compound	theory	remark	result
film of Cu(100) on monoclinic HfZrO4(001) [ferroelectric hafnia (100)]	r2SCAN+rVV10 with HSE06 band edges	this method failed a lab check: a barrier's change between two metals on one substrate	electron barrier 1.34 eV; hole barrier 4.38 eV
SrHfxTi1−xO3 (x = 0.5)/AgNbxSb1−xO3 (x = 0.75) heterojunction, strained to AgNb0.75Sb0.25O3 (001)	a dielectric-dependent hybrid+SOC	-	hole barrier from the first layer into the second -0.708 eV; calculated first layer's gap 4.773 eV; calculated second layer's gap 2.569 eV